DFT results

At the r2SCAN level, Ti$_5$Si$_3$ (P6$_3$/mcm, #193) (Mn$_5$Si$_3$ structure, sheared on the (01$\bar{1}$0) plane in the [0001] direction, all other stresses zero) shows a distance between the Ti-Si neighbours that the load stretches most (at 0% shear strain) of 2.627 Å, a distance between the Ti-Si neighbours that the load stretches most (at 1.4% shear strain) of 2.641 Å, a distance between the Ti-Si neighbours that the load stretches most (at 3.5% shear strain) of 2.664 Å, a distance between the Ti-Si neighbours that the load stretches most (at 7% shear strain) of 2.707 Å, a distance between the Ti-Si neighbours that the load stretches most (at 10.5% shear strain) of 2.758 Å and a distance between the Ti-Si neighbours that the load stretches most (at 14% shear strain) of 2.817 Å.